Within PBEsol, harmonic, Li2 Mn1 Ni1 O8 Ti2 (No. 12) is found to have a PBEsol frequency of the lowest zone-center optical mode (imaginary given as negative) of -44 cm⁻¹, an ω_max(Γ) (PBEsol, no NAC) of 646 cm⁻¹, a PBEsol-calculated frequency of the lowest-lying cell-doubling phonon (negative for an unstable mode) of -54 cm⁻¹, a GGA-PBEsol frequency of the leading phonon instability (negative, 0 if absent) of -54 cm⁻¹ and a maximum phonon frequency (PBEsol) of 676 cm⁻¹.
alpha-tungsten monoboride was studied in r2SCAN, where its spin polarization of the current (negative for minority spin) equals 0.00 %, its minimum plasma frequency over all directions equals 4.98 eV, its max. eigenvalue of the ω_p tensor equals 6.31 eV, its resistivity × mean free path (ρλ) equals 10.6 10⁻¹⁶ Ω m², its best-axis ρλ product equals 9.3 10⁻¹⁶ Ω m² and its product of bulk resistivity and mean free path along the least favourable axis equals 14.5 10⁻¹⁶ Ω m².
Within strained cells' levels (r2SCAN, without spin-orbit coupling), chalcopyrite copper gallium diselenide (No. 122) is found to have a CBM deformation potential E_def of 6.7 eV.
Within an index that was given by hand, magnesium tetraboride (No. 62) (gap: HSE06, wavelength: 365, pitch: 164, height: 292) (remark: with an index that was given by hand) is found to have a metalens zone efficiency at 365 nm of 13 %, a n (film, λ = 365 nm) of 3.00 and an extinction coefficient k of the film at 365 nm of 0.81.